Simulation summary

orthorhombic strontium yttrium gold selenide (SrYAuSe$_{3}$) (#63) / HSE06 / energy of formation -1.7 eV/atom